Calculated properties

## InAlN2 (P3m1), C substituting for N (next to 3 Al and 1 In), 1 in 18
PBEsol results
lattice parameter a: 3.309 Å
lattice constant c: 5.473 Å
average nearest-neighbor distance at the 4-coordinate dopant site: 2.043 Å
change in cell volume per atom: 0.557 %

## phenacite-type Ge₃N₄, neutral native Ge interstitial (Geᵢ), 28-atom cell, Ge-rich
LDA results
remark: doubtful: it includes the strain energy of another functional's geometry
E_form: 4.2 eV

## trigonal Mg₂Zn₂S₃Se (P3m1, trigonal), (11-20) facet, 5.9 Å film
r²SCANh results
electron affinity: 2.7 eV

## BaSrBi₄O₈, nanosheet
PBE results
formation energy: -1.7 eV/atom

## 6H-SiC, vanadium at the Si position (site 2 of 3), 1 in 24
MACE-MPA-0+D3(BJ) (machine-learned potential) results
substitutional energy: 2.2 eV

## hexagonal KMo₃S₃ (P6₃/m, hexagonal), (0001) facet, 4.4 Å film
HSE06 results
calculated Eg (direct): 0.832 eV

## orthorhombic CsYHgSe₃ (Cmcm, orthorhombic), (110) facet, 12.2 Å film
rev-vdW-DF2 results
remark: doubtful: it includes the strain energy of another functional's geometry
specific surface energy: 0.5 J/m2

## hexagonal Sn₂GeSi₃C₆ (P-62m, hexagonal)
rVV10 results
mean atomic volume: 17 A^3/atom